{"formula": "aqueous [Hf(C4H3O6)(OH)2(H2O)]⁻", "case": "octahedral, singlet, ligand bound by 1 alcohol O and 2 carboxyl O, protonated at alcohol O; ligand, in any protonation state: L-tartrate", "xc": "ωB97M-V/SMD//B3LYP-D4 with 12 explicit outer waters", "total IAO charge of the explicit outer hydration shell [e]": -0.19}
{"formula": "[Ru(NH2OH)(OH)(H2O)4]+ in aqueous media", "case": "octahedral, singlet, ligand bound by 1 amine N, protonated at O on N; ligand, in any protonation state: hydroxylamine", "xc": "ωB97M-V/SMD//B3LYP-D4 with 12 explicit outer waters", "total IAO charge of the explicit outer hydration shell [e]": 0.19}